DFT results

The reaction [C4H9O3P]H* + MoF6 → [C4H9O3P]MoF5* + HF at a full inhibitor layer of butylphosphonic acid (bound by BuPO3H2 + OH* → PC4H10O3* + H2O; 3.4 per nm²) on a-SiO₂ slab with 4.1 surface OH per nm² (1.45 nm² supercell, gas pressure 10 Pa) was studied in transition-state theory on r2SCAN+rVV10 (remark: not checked against measurements; from a constrained structure, not a true saddle; one patch of a glass that a learned potential made; the products lie above the transition state; the slab has a lower form; the top may be a constrained point on the way into the layer; with estimated vibrations), where its Arrhenius activation energy referenced to the adsorbed state at 400 °C equals 1.03 eV, its log10(ν / s⁻¹) of the reaction out of the adsorbed state at 400 °C equals 13.2, its log10 of the forward rate constant from the adsorbed state (s⁻¹) at 400 °C equals 5.6 and its log10 of the probability of reaction per gas-surface collision at 400 °C equals -4.9.

The reaction [C6H5S]* + MoCl5 → Cl* + [C6H5S]MoCl4 at a full inhibitor layer of benzenethiol (bound by PhSH + NH2* → C6H5S* + NH3; 3.4 per nm²) on non-crystalline Si₃N₄ with 4.3 surface NH₂ and 4.3 surface NH per square nanometer (1.16 nm² supercell, gas pressure 10 Pa) was studied in transition-state theory on r2SCAN+rVV10 (remark: not checked against measurements; from a constrained structure, not a true saddle; its edge-sharing tetrahedra may be unusually reactive; one patch of a glass that a learned potential made; the slab has a lower form; with estimated vibrations), where its Arrhenius activation energy referenced to the adsorbed state at 400 °C equals 1.34 eV, its log10(ν / s⁻¹) of the reaction out of the adsorbed state at 400 °C equals 10.7, its log10 of the forward rate constant from the adsorbed state (s⁻¹) at 400 °C equals 0.6, its log10 k_r (reverse reaction, k_r in s⁻¹) at 400 °C equals -1.7 and its log10 of the probability of reaction per gas-surface collision at 400 °C equals -12.6.